DFT results

At the PBEsol level, Zn5SSe4 in R3m (+2.4% biaxial strain in the (11-20) plane) shows a lowest zone-centre optic mode frequency (negative when imaginary) of 38.21 cm-1.
At the PET-OMat-S (machine-learned potential) level, Li6AsSb in P-6m2 shows a lowest zone-centre optic mode frequency (negative when imaginary) of 65.77 cm-1.
According to r2SCAN, YPb2SbO6 in C2/m has a lowest zone-centre optic mode frequency (negative when imaginary) of -40.22 cm-1.
According to PBEsol, CrMo4 in R-3m has a lowest zone-centre optic mode frequency (negative when imaginary) of 200.3 cm-1.
At the PBEsol level, YScCu2Ga2 in P-3m1 (at 3 GPa) shows a lowest zone-centre optic mode frequency (negative when imaginary) of 86.66 cm-1.
According to PET-MAD-S 1.6 (machine-learned potential), BaSrAg2P2 in P-3m1 has a lowest zone-centre optic mode frequency (negative when imaginary) of 75.48 cm-1.
At the PBEsol level, CsNO3 in R3m shows a lowest zone-centre optic mode frequency (negative when imaginary) of 86.10 cm-1, an average ε_∞ of 2.257, a direction-averaged n(0) of 1.502 and a n_e − n_o of -0.185. In the lab, CsNO3 (hexagonal, P31) shows a refractive index of 1.55.
According to HSE06, Sr2ScLaIr in P4/mmm has a lowest zone-centre optic mode frequency (negative when imaginary) of 56.12 cm-1.
At the PET-OMAD-S (machine-learned potential) level, Ti2TaNbCu8 in C2/m (+1% biaxial strain in the (010) plane) shows a lowest zone-centre optic mode frequency (negative when imaginary) of 73.67 cm-1.
According to PET-MAD-S 1.6 (machine-learned potential), Pb2Ge3 in R-3m (remark: doubtful: it relaxed to a cell whose proportions differ from the given one's by over 8%) has a lowest zone-centre optic mode frequency (negative when imaginary) of 21.05 cm-1.
At the PET-OMAD-S (machine-learned potential) level, SbB3O6 in C2 shows a lowest zone-centre optic mode frequency (negative when imaginary) of 147.6 cm-1.
According to HSE06, cubic perovskite BaMoO3 (-2% uniaxial strain along [111]) has a lowest zone-centre optic mode frequency (negative when imaginary) of 140.7 cm-1.